Calculated properties

We ran DFT (PBEsol) on Zn-Hf co-doped wurtzite AlN with 16.7% Zn and 16.7% Hf on the cation sites ((0001) growth plane, -3% biaxial strain, one quasi-random Al₃₂Zn₈Hf₈N₄₈ simulation cell, free of domain walls) (remark: not checked against measurements) and found that its elastic constant C11 is 328 GPa, its elastic constant C12 is 162 GPa, its elastic constant C13 is 127 GPa, its elastic constant C33 is 314 GPa and its elastic constant C44 is 70 GPa. We ran r2SCAN+rVV10 on polar orthorhombic ZrO₂ (space group 29) with a cation-site Ge fraction of 6.25% (zero external stress, one Zr₃₀Ge₂O₆₄ SQS supercell, one domain, index 1 for the long axis and 3 for the polar axis, pointing along P relative to fluorite) (remark: not checked against measurements) and found that its elastic constant C11 is 309 GPa, its elastic constant C22 is 371 GPa, its elastic constant C33 is 380 GPa, its elastic constant C23 is 130 GPa, its elastic constant C13 is 96 GPa and its elastic constant C12 is 119 GPa. When polar orthorhombic (Pca21) HfO₂ with N on 3.12% of the anion sites and compensating vacancies on 1.56% of the O sites (Hf₃₂O₆₁N₂ cell, single-domain (111) film at +2% equibiaxial strain, index 1 for the long axis and 3 for the direction of polarization with respect to fluorite) is calculated with DFT-LDA (remark: not checked against measurements), the elastic constant C11 is 365 GPa, the elastic constant C22 is 394 GPa, the elastic constant C33 is 398 GPa, the elastic constant C23 is 128 GPa, the elastic constant C13 is 108 GPa and the elastic constant C12 is 136 GPa. When w-AlN:B with B at 20.8% of cation sites (single-domain, fully relaxed Al₃₈B₁₀N₄₈ supercell, one special quasi-random structure) is calculated with r2SCAN meta-GGA (remark: not checked against measurements), the elastic constant C11 is 443 GPa, the elastic constant C12 is 147 GPa, the elastic constant C13 is 123 GPa, the elastic constant C33 is 405 GPa and the elastic constant C44 is 136 GPa. When wurtzite AlN with Sc on 41.7% of the cation sites ((0001) film at +2% biaxial strain, one quasi-random Al28Sc20N48 cell, single domain) is calculated with r2SCAN meta-GGA (remark: not checked against measurements), the elastic constant C11 is 285 GPa, the elastic constant C12 is 144 GPa, the elastic constant C13 is 134 GPa, the elastic constant C33 is 129 GPa and the elastic constant C44 is 119 GPa. When B-Y co-doped wurtzite AlN with 16.7% B and 16.7% Y on the cation sites (single-domain, fully relaxed Al₃₂B₈Y₈N₄₈ supercell, one special quasi-random structure) is calculated with r2SCAN+rVV10 (remark: not checked against measurements), the elastic constant C11 is 257 GPa, the elastic constant C12 is 114 GPa, the elastic constant C13 is 113 GPa, the elastic constant C33 is 287 GPa and the elastic constant C44 is 97 GPa. When cation-codoped polar orthorhombic HfO₂ containing Y (6.25% of cation sites) and Ta (6.25% of cation sites) (one Hf₂₈Y₂Ta₂O₆₄ quasi-random supercell as a single-domain (001) film, equibiaxial strain of -2%, Voigt axes set with 1 on the long axis and 3 on the polarization vector counted from the fluorite structure) is calculated with DFT-LDA (remark: not checked against measurements), the elastic constant C11 is 481 GPa, the elastic constant C22 is 421 GPa, the elastic constant C33 is 430 GPa, the elastic constant C23 is 161 GPa, the elastic constant C13 is 161 GPa and the elastic constant C12 is 217 GPa. We ran DFT-LDA on cation-substituted wurtzite AlN with 12.5 Mg and 12.5 Zr atoms per 100 cation sites and the dopants filling neighboring c-plane layers one at a time (no external stress, supercell composition Al₃₆Mg₆Zr₆N₄₈, one polar domain) (remark: not checked against measurements) and found that its elastic constant C11 is 326 GPa, its elastic constant C12 is 126 GPa, its elastic constant C13 is 118 GPa, its elastic constant C33 is 305 GPa and its elastic constant C44 is 70 GPa.